First-principles data

formula & symmetry & method & energy relative to the I212121 order [meV/atom] \\
\hline
SnSSe & Cc, #9 & MACE-MPA-0 (machine-learned potential) & 0.784 \\
GeSSe & Cc, #9 & PET-OMAD-S (machine-learned potential) & -0.146 \\
SiGe & Pmma & PET-OMAD-S (machine-learned potential) & 1.540 \\